First-principles data

gas-phase reaction CoCp(CO)(NH3) → CoCp(CO) + NH3; CCSD(T)//PBE0-D3(BJ) (remark: a ground state's spin is unsure; a large T1 diagnostic); bond dissociation enthalpy at 298 K: 50.8 kJ/mol
Pd$_2$NiTe$_2$ [Ibam, #72], r2SCAN-relaxed structure, c < a < b; DFT (PBEsol); product ρλ of resistivity and mean free path (constant mean free path, along a): 17.5 ×10⁻¹⁶ Ω m²; product ρλ of resistivity and mean free path (constant mean free path, along b): 16.4 ×10⁻¹⁶ Ω m²; product ρλ of resistivity and mean free path (constant mean free path, along c): 18.3 ×10⁻¹⁶ Ω m²; product ρλ of resistivity and mean free path (constant mean free path, from the conductivity's mean over directions): 17.3 ×10⁻¹⁶ Ω m²
gaseous Mo(NEtMe)4; PBE0-D3(BJ); dipole moment: 0.00 D; HOMO energy: -3.94 eV; calculated HOMO-LUMO gap: 3.57 eV; zero-point energy: 1156.5 kJ/mol; standard entropy at 298 K: 692 J/(mol K); harmonic wavenumber of the strongest infrared band: 2976 cm-1
formation of Mo(OH)$_2$F$_2$ from MoO$_2$F$_2$ and H$_2$ via gas-phase addition; transition-state theory with Eckart tunneling on CCSD(T)//ωB97X-D3(BJ) (remark: not checked against measurements; needs a change of spin, so may be far slower; may be far slower at low pressure; a path in another spin may be far faster; its basis overbinds saddles with such heavy atoms, so the barrier is probably too low); log10 of the rate constant in cm³ molecule⁻¹ s⁻¹ (100 °C, singlet path, high-pressure limit): -39.4; log10 of the rate constant in cm³ molecule⁻¹ s⁻¹ (200 °C, singlet path, high-pressure limit): -34.3; log10 of the rate constant in cm³ molecule⁻¹ s⁻¹ (300 °C, singlet path, high-pressure limit): -30.6; log10 of the rate constant in cm³ molecule⁻¹ s⁻¹ (400 °C, singlet path, high-pressure limit): -28.0
SiF$_4$ on rutile-phase SnO$_2$(110) bearing 4.7 singly coordinated OH and 4.7 bridging OH per nm², not dissociated, surface concentration 0.78E14 cm-2; r2SCAN+rVV10; shortest bond from adsorbate Si to surface O: 1.85 Å; shortest hydrogen bond (O-H···F, from the surface's H to the acceptor): 1.71 Å; largest change in Si-F bond length on adsorption: 0.073 Å
the gas-phase reaction MoOCl4 + SiF(OSiH3)3 → MoOCl3F + SiCl(OSiH3)3, second reactant: a molecular model of a fluoride; surface modeled: silica; transition-state theory with Eckart tunneling on PBE0-D3(BJ)//ωB97X-D3(BJ) (remark: not checked against measurements); log10 of the rate constant in cm³ molecule⁻¹ s⁻¹ (100 °C, high-pressure limit): -28.7; log10 of the rate constant in cm³ molecule⁻¹ s⁻¹ (200 °C, high-pressure limit): -26.0; log10 of the rate constant in cm³ molecule⁻¹ s⁻¹ (300 °C, high-pressure limit): -24.3; log10 of the rate constant in cm³ molecule⁻¹ s⁻¹ (400 °C, high-pressure limit): -23.0
lone Ru adatom on two epitaxial Nb monolayers strained to the in-plane lattice of the underlying Mo(110); DFT (PBEsol) (remark: not checked against measurements; the added element's arrangement is assumed); hopping diffusion barrier in the easiest direction: 0.444 eV
otherwise H-covered 4H-SiC(000$\bar{1}$), reaction C2H2(g) → C2H2* (addition to dangling bonds; one C atom bonds to each site) at two neighbouring top atoms (bare C and bare C), periodic surface cell, 0.98 nm²; rev-vdW-DF2//r2SCAN+rVV10 (remark: r2SCAN+rVV10 missed its lab check on barriers; a spin crossing wasn't calculated; its electronic state is in doubt); activation barrier (from the adsorbed state): 0.06 eV; transition-state energy (relative to the separated reactants): -0.17 eV; reverse barrier: 4.40 eV
Sb-substituted ZnO (P63mc, Zn-site dopant fraction 2.08%, dopant density 8.8×10²⁰ cm⁻³), neutral impurities periodically arranged on sites of 3m symmetry, undoped crystal's r2SCAN cell dimensions, no spin-orbit interaction; HSE06 on r2SCAN geometries (remark: this method missed its lab check; another form is close in energy, and other methods may prefer it); Fermi level above the valence band edge: 3.493 eV; rise of the absorption edge: 1.104 eV; optical effective mass of the electrons: 0.457 m_e; unscreened plasma energy: 1.63 eV
reaction Ti(HN(CH3)2)Cp(NH)* → TiCp(NH)* + HN(CH3)2* on N/Ti-terminated TiN(100); harmonic transition-state theory on rev-vdW-DF2 (remark: this method missed its lab check on barriers; no saddle, as the path falls straight to the products); log10 of the forward rate constant in s⁻¹ (200 °C): 10.1; log10 of the forward rate constant in s⁻¹ (300 °C): 10.7; log10 of the forward rate constant in s⁻¹ (400 °C): 11.2; log10 of the backward rate constant in s⁻¹ (300 °C, per site at unit coverages): 8.8
Si(110), with one H on each top Si atom, PCl3 adsorbed, 1.25 nm² cell; transition-state theory on optB88-vdW//r2SCAN+rVV10 (remark: not checked against measurements); log10 of the rate constant of molecular desorption in s⁻¹ (150 °C): 12.3; log10 of the rate constant of molecular desorption in s⁻¹ (250 °C): 13.0
anatase TiO$_2$(001) without adsorbates, etch step CF4(g) → CF3 (on 1 O and 1 Ti) + F (on 1 Ti) (CF4 breaking its C-F bond), 1.28 nm^2 surface supercell; ωB97M-V//r2SCAN+rVV10 (remark: not checked against measurements; a higher saddle may lie on the way; the saddle covers only a later part of the step; the saddle covers only part of the step); reverse barrier: 4.24 eV
MoCl$_4$(a) + H(a) → MoCl$_3$(a) + HCl(a) step on a β-Mo$_2$N(001) slab with both Mo and N in the terminating layer; RPBE//rev-vdW-DF2 (remark: only an estimate, as no saddle converged); activation barrier from the separately adsorbed reactants: 2.61 eV
atomic Co adsorbed on Si-terminated CoSi2(111) precovered with 2.7 Co per nm², cell cross-section 1.12 nm^2; optB88-vdW//rev-vdW-DF2 (remark: the same calculation in rev-vdW-DF2 missed its lab check on clean surfaces); formation energy (against Co(s)): 0.07 eV; change in adsorption energy from the clean surface (positive if weaker): 0.28 eV
CH$_2$CHCCH on (110)-oriented tetragonal MoSi$_2$ with a mixed Mo/Si terminating layer; RPBE//rev-vdW-DF2 (remark: the same calculation in rev-vdW-DF2 missed its lab check); adsorption energy (negative if bound): -2.15 eV; formation energy (against CH4(g) and H2(g)): 4.97 eV
GaN (gallium(III) nitride), Fe interstitial, charge +1, spin 3/2, about C3v symmetry, nucleus: Ga with 4 N at 1.94 to 1.95 Å, 3.83 Å from the atom with the most spin, mean of 3 alike; r2SCAN on HSE06 geometries; quadrupole coupling eQVzz/h of ⁶⁹Ga: -3.76 MHz; net spin on the atom (in its Voronoi cell): 0.001 electrons
N on O's site near the interface of amorphous Al2O3 on amorphous InGaZnO4, 2.7 Å into the amorphous InGaZnO4 from interface 2; r2SCAN meta-GGA (remark: one site in one model; the glass itself may hold the carrier; includes a wider rearrangement of the stack; the same calculation in HSE06 missed its lab check); transition level above valence band of amorphous InGaZnO4 (+2/-1): 1.09 eV
gas-phase reaction In(NHMe)3 → InH(NHMe)2 + HN=CH2; transition-state theory on PBE0-D3(BJ) (remark: not checked against measurements); log10 of the high-pressure rate constant in s⁻¹ (200 °C): -5.3; log10 of the high-pressure rate constant in s⁻¹ (300 °C): -2.1; log10 of the high-pressure rate constant in s⁻¹ (400 °C): 0.2
product complex of the gas-phase protolysis Cu(acac)2 + HI → Cu(acac)I + Hacac, doublet; Hacac: acetylacetone (enol), acac: acetylacetonate; ωB97X-D3(BJ); entropy at 298 K and 1 bar relative to the separated reactants: -128.4 J/(mol K); total Hirshfeld charge on the first reactant's atoms: 0.26 e; net spin population on the first reactant's atoms: 0.85
α-PbO2-type TiO2 with 2 P for Ti and 2 N for O in 8 formula units, lowest arrangement found, stress-free; DFT (PBEsol) (remark: the same calculation in r2SCAN+rVV10 missed its lab check; the rutile cell is partly reconstructed; the α-PbO2-type cell is probably only metastable; these methods wrongly put other TiO2 phases below rutile; the α-PbO2-type cell's phonons weren't tested); energy relative to the rutile phase: 31.0 meV per formula unit
fluorinated wurtzite ZnO (10$\bar{1}$0) surface with an F coverage of 11.9 nm⁻², ligand transfer F* + HCl → Cl* + HF, which hands Cl to a top Zn atom (originally bonded to 4 F and 1 O), 1.34 nm^2 surface supercell; ωB97M-V//r2SCAN+rVV10 (remark: not checked against measurements; the surface is metastable, as it has a lower form); adsorption energy before reaction (negative if bound): -0.36 eV; reaction energy (from the separated reactants to the separated products): -0.53 eV; reaction energy (from the separated reactants to the adsorbed products, before desorption): -0.45 eV
α-quartz silicon dioxide, F interstitial next to N substituting for O, charge +1, spin 1/2, about C1 symmetry, nucleus: Si with 3 O at 1.58 to 1.59 Å and 1 N at 1.85 Å, 1.85 Å from the atom with the most spin; HSE06 hybrid DFT (remark: the isotropic part lacks core polarization); principal ²⁹Si hyperfine value (smallest in size): 22.7 MHz; principal ²⁹Si hyperfine value (middle in size): 23.0 MHz; principal ²⁹Si hyperfine value (largest in size): 23.5 MHz
clean (0001) surface of ruthenium, O atom (in CO; bonded to C; one of 2 alike) of reacted Cr(CO)6 (split into C4CrO4 (on Ru) and 2 × CO (on Ru)), surface concentration Γ = 0.99 nm⁻²; r2SCAN+rVV10 (remark: other products may be lower); bond length O-C: 1.19 Å; height above the adsorbate-free surface's top heavy atom: 2.5 Å
diffusion of the interstitial O along the Σ5 (210)[001] symmetric tilt grain boundary in CsCl-type NiAl; RPBE (remark: not checked against measurements); segregation energy from the same defect in bulk NiAl (negative if bound): -2.01 eV